DFT results

HSEsol gives a nanosheet of ordered W$_{0.5}$Mo$_{0.5}$O$_{2}$ (Cm, #8) (N = 5 layers) an ionization potential of 6.98 eV.

DFT-PBEsol gives the (11-20) surface of cadmium manganese sulfide (CdMnS$_{2}$) (R3m, #160) (8.2 Å thin film) (remark: not the ground state) an ionization potential of 4.85 eV.

DFT-r2SCAN predicts that Na17CdSb6 (P-62m) (remark: doubtful) has a maximum spin magnetic moment on a single atom of 0.011 Bohr magnetons.

PET-MAD-S 1.6 (machine-learned potential) gives ordered Mg$_{0.375}$Zn$_{0.625}$Te (Cm, #8) a bulk modulus K of 42 GPa.